Computed values

With PBEsol, we obtain for In3TeIS in P3m1 a resistivity at 300 K of 303.6 μΩ cm.